Calculations on Cu<sub>8</sub>Sb [I4/mmm] with r²SCAN yield an interband ε2 (0.5 eV) of 84, an interband ε2 (0.75 eV) of 77, an interband ε2 (1 eV) of 34, an interband ε2 (1.25 eV) of 16, an interband ε2 (1.5 eV) of 14 and an interband ε2 (2 eV) of 9.3.
With r²SCAN, we obtain for DyFe2B2 [I4/mmm] an interband ε2 (0.5 eV) of 32, an interband ε2 (0.75 eV) of 34, an interband ε2 (1 eV) of 28, an interband ε2 (1.25 eV) of 26, an interband ε2 (1.5 eV) of 22 and an interband ε2 (2 eV) of 16.
Calculations on TaRh<sub>6</sub>In<sub>5</sub> [Cmmm] with r²SCAN yield an interband ε2 (0.5 eV) of 28, an interband ε2 (0.75 eV) of 17, an interband ε2 (1 eV) of 23, an interband ε2 (1.25 eV) of 29, an interband ε2 (1.5 eV) of 22 and an interband ε2 (2 eV) of 20.
With r²SCAN, we obtain for Sr<sub>2</sub>NiPt<sub>3</sub>Si<sub>4</sub> [P-4m2] an interband ε2 (0.5 eV) of 60, an interband ε2 (0.75 eV) of 50, an interband ε2 (1 eV) of 40, an interband ε2 (1.25 eV) of 27, an interband ε2 (1.5 eV) of 20 and an interband ε2 (2 eV) of 12.
Calculations on YScAl2 [P4/mmm] with r²SCAN yield an interband ε2 (0.5 eV) of 6.7, an interband ε2 (0.75 eV) of 14, an interband ε2 (1 eV) of 19, an interband ε2 (1.25 eV) of 30, an interband ε2 (1.5 eV) of 33 and an interband ε2 (2 eV) of 30.
With r2SCAN+rVV10, we obtain for Pt<sub>3</sub>Se<sub>4</sub> [R-3m] an interband ε2 (3 eV) of 11 and an interband ε2 (5 eV) of 4.8.
With r²SCAN, we obtain for TaNb<sub>4</sub>Ni<sub>4</sub>P<sub>4</sub> [I4/m] an interband ε2 (3 eV) of 18 and an interband ε2 (5 eV) of 11.
With r²SCAN, we obtain for ZnIn<sub>2</sub>Ga<sub>3</sub> [Cm] an interband ε2 (3 eV) of 8.0 and an interband ε2 (5 eV) of 1.6.
Calculations on L10 Ni<sub>2</sub>FeGa with r²SCAN yield an interband ε2 (3 eV) of 11 and an interband ε2 (5 eV) of 6.4.
With r²SCAN, we obtain for ScRhPtIn [I-4m2] an interband ε2 (0.5 eV) of 26, an interband ε2 (0.75 eV) of 23, an interband ε2 (1 eV) of 21, an interband ε2 (1.25 eV) of 23, an interband ε2 (1.5 eV) of 22 and an interband ε2 (2 eV) of 18.
With r²SCAN, we obtain for Ca<sub>2</sub>Ni<sub>3</sub>ZnGe<sub>4</sub> [P-4m2] an interband ε2 (0.5 eV) of 66, an interband ε2 (0.75 eV) of 37, an interband ε2 (1 eV) of 29, an interband ε2 (1.25 eV) of 20, an interband ε2 (1.5 eV) of 16 and an interband ε2 (2 eV) of 11.
Calculations on Zr<sub>3</sub>Ir<sub>2</sub>CuZnGa<sub>2</sub> [Amm2] with r²SCAN yield an interband ε2 (3 eV) of 17 and an interband ε2 (5 eV) of 12.